Simulation summary

According to PBEsol, Zr2AgZn6(11-20) (P6/mmm) (7.6 Å thick) has a surface energy per unit area of 1.6 J/m2.
At the r²SCAN level, In8GaSn6(10-11) (R-3) (13.6 Å thick) (remark: doubtful: it includes the strain energy of another functional's geometry) shows a surface energy per unit area of 0.3 J/m2.
According to PET-OMAD-S (machine-learned potential), Zr4RuRh(110) (P4/mmm) (4.6 Å thick) has a surface energy per unit area of 1.5 J/m2.
According to PET-OMAD-S (machine-learned potential), YRh3P(100) (I4mm) (7.9 Å thick) has a surface energy per unit area of 1.8 J/m2.
According to HSE06, the (0001) surface of La2Se3 (R-3c) (13.0 Å film) has a surface energy per unit area of 0.3 J/m2.
According to r²SCAN, Ca2LaY(110) (P4mm) (7.9 Å thick) has a surface energy per unit area of 0.7 J/m2.
According to optB86b-vdW, BiF2Cl(001) (Cmcm) (14.3 Å thick) (remark: doubtful: it includes the strain energy of another functional's geometry) has a surface energy per unit area of 0.5 J/m2.
At the r²SCAN+D3(BJ) level, Ag2CuSnSe4(100) (I-42m) (5.7 Å thick) shows a surface energy per unit area of 0.7 J/m2.
According to r²SCAN+rVV10+SOC, ordered Ga0.8Al0.2P0.8Sb0.2(010) (Cm) (3.9 Å thick) (remark: doubtful: it includes the strain energy of another functional's geometry) has a surface energy per unit area of 0.7 J/m2.
At the HSE06 level, SrSeO4(001) (I41/a) (12.1 Å thick) shows a surface energy per unit area of 0.4 J/m2.
According to MS0, MgScPtAu(110) (F-43m) (4.6 Å thick) (remark: doubtful: it includes the strain energy of another functional's geometry) has a surface energy per unit area of 1.3 J/m2.
At the SevenNet-l3i5 (machine-learned potential) level, GdSi(010) (Pnma) (7.7 Å thick) shows a surface energy per unit area of 1.0 J/m2.
According to HSE12s, Ta2Mo3(0001) (R-3m) (13.9 Å thick) (remark: doubtful: it includes the strain energy of another functional's geometry) has a surface energy per unit area of 3.9 J/m2.
According to HISS, the (010) surface of Cs2Se (Fdd2) (4.8 Å film) (remark: doubtful: it includes the strain energy of another functional's geometry) has a surface energy per unit area of 0.1 J/m2.
According to HSE06, BaPdAg2In4(10-10) (R-3m) (6.7 Å thick) (remark: doubtful: it includes the strain energy of another functional's geometry) has a surface energy per unit area of 0.7 J/m2.
At the LDA level, Pb4CdS5(001) (I4/m) (11.7 Å thick) (remark: doubtful: it includes the strain energy of another functional's geometry) shows a surface energy per unit area of 0.3 J/m2.